First-principles data

Q: What does r²SCAN+rVV10 give for rhombohedral As1 Bi1 La1 Y1 in R3m?
A: The 450 nm reflectance is 39 %, the 550 nm reflectance is 35 %, the 633 nm reflectance is 34 % and the 650 nm reflectance is 35 %.

Task: estimate the DFT-r2SCAN result for orthorhombic Cu3 Rh1 Sr4 in Pmm2.
Answer: 450 nm reflectance 46 %, 550 nm reflectance 50 %, 633 nm reflectance 51 % and 650 nm reflectance 52 %

Task: estimate the DFT-r2SCAN result for orthorhombic Nb12 Sn3 W1 in Pmmm.
Answer: 450 nm reflectance 55 %, 550 nm reflectance 59 %, 633 nm reflectance 62 % and 650 nm reflectance 62 %

Q: What does DFT-r2SCAN give for La3Pt2Cu4 in C2/m?
A: The 450 nm reflectance is 49 %, the 550 nm reflectance is 43 %, the 633 nm reflectance is 42 % and the 650 nm reflectance is 45 %.

Q: What does DFT-r2SCAN give for CaNi2P2 in I4/mmm?
A: The 450 nm reflectance is 42 %, the 550 nm reflectance is 38 %, the 633 nm reflectance is 43 % and the 650 nm reflectance is 42 %.

Q: What does r²SCAN+rVV10 give for monoclinic La6 P3 S1 Se2 in C2/m?
A: The 450 nm reflectance is 28 %, the 550 nm reflectance is 22 %, the 633 nm reflectance is 13 % and the 650 nm reflectance is 11 %.

Task: estimate the r²SCAN+rVV10 result for tetragonal Bi4 Cu1 La2 Ni1 in P-4m2.
Answer: 450 nm reflectance 45 %, 550 nm reflectance 51 %, 633 nm reflectance 48 % and 650 nm reflectance 48 %

Task: estimate the DFT-r2SCAN result for tetragonal Ba1 Cu1 Sn3 in I4mm.
Answer: 450 nm reflectance 56 %, 550 nm reflectance 58 %, 633 nm reflectance 60 % and 650 nm reflectance 61 %

Task: estimate the DFT-r2SCAN result for PdAu2In2 in R-3m.
Answer: 450 nm reflectance 59 %, 550 nm reflectance 59 %, 633 nm reflectance 60 % and 650 nm reflectance 61 %

Task: estimate the DFT-r2SCAN result for NbNi4Ag in F-43m.
Answer: 450 nm reflectance 57 %, 550 nm reflectance 57 %, 633 nm reflectance 60 % and 650 nm reflectance 62 %

Q: What does DFT-r2SCAN give for monoclinic P2 Y1 in P2_1/c?
A: The 450 nm reflectance is 42 %, the 550 nm reflectance is 41 %, the 633 nm reflectance is 43 % and the 650 nm reflectance is 43 %.

Task: estimate the r²SCAN+rVV10 result for orthorhombic ordered InSb0.75P0.25 in Pmm2.
Answer: 450 nm reflectance 38 %, 550 nm reflectance 40 %, 633 nm reflectance 42 % and 650 nm reflectance 42 %

Q: What does DFT-r2SCAN give for Cu5Ga in C2/m?
A: The 450 nm reflectance is 48 %, the 550 nm reflectance is 64 %, the 633 nm reflectance is 86 % and the 650 nm reflectance is 89 %.

Q: What does DFT-r2SCAN give for orthorhombic Al3 Au4 Ca2 in Cmce?
A: The 450 nm reflectance is 66 %, the 550 nm reflectance is 70 %, the 633 nm reflectance is 71 % and the 650 nm reflectance is 72 %.

Task: estimate the DFT-r2SCAN result for orthorhombic Cu1 In5 La1 Pt1 in Imm2.
Answer: 450 nm reflectance 62 %, 550 nm reflectance 65 %, 633 nm reflectance 65 % and 650 nm reflectance 65 %

Task: estimate the DFT-r2SCAN result for orthorhombic Ga2 Rh1 Sr1 in Cmcm.
Answer: 450 nm reflectance 39 %, 550 nm reflectance 53 %, 633 nm reflectance 67 % and 650 nm reflectance 67 %

Q: What does DFT-r2SCAN give for tetragonal Fe1 V3 in P4/mmm?
A: The 450 nm reflectance is 53 %, the 550 nm reflectance is 60 %, the 633 nm reflectance is 63 % and the 650 nm reflectance is 63 %.

Q: What does r²SCAN+rVV10 give for orthorhombic Ge1 Se1 Te1 in Pmm2?
A: The 450 nm reflectance is 31 %, the 550 nm reflectance is 31 %, the 633 nm reflectance is 32 % and the 650 nm reflectance is 31 %.

Q: What does DFT-r2SCAN give for orthorhombic Ag4 Zn1 in Immm?
A: The 450 nm reflectance is 76 %, the 550 nm reflectance is 85 %, the 633 nm reflectance is 91 % and the 650 nm reflectance is 92 %.

Q: What does DFT-r2SCAN give for tetragonal O1 Sc2 Ti1 Zn1 in P4/mmm?
A: The 450 nm reflectance is 48 %, the 550 nm reflectance is 52 %, the 633 nm reflectance is 55 % and the 650 nm reflectance is 55 %.

Task: estimate the DFT-r2SCAN result for tetragonal Ag1 Cu2 Sc3 in P4/mmm.
Answer: 450 nm reflectance 32 %, 550 nm reflectance 38 %, 633 nm reflectance 47 % and 650 nm reflectance 49 %

Task: estimate the DFT-r2SCAN result for orthorhombic C2 F1 Y4 in Imma.
Answer: 450 nm reflectance 28 %, 550 nm reflectance 30 %, 633 nm reflectance 31 % and 650 nm reflectance 32 %

Task: estimate the DFT-r2SCAN result for monoclinic Ag2 La2 Y1 in P2_1/m.
Answer: 450 nm reflectance 56 %, 550 nm reflectance 63 %, 633 nm reflectance 64 % and 650 nm reflectance 64 %

Task: estimate the DFT-r2SCAN result for monoclinic As3 Mo2 in C2/m.
Answer: 450 nm reflectance 46 %, 550 nm reflectance 44 %, 633 nm reflectance 45 % and 650 nm reflectance 45 %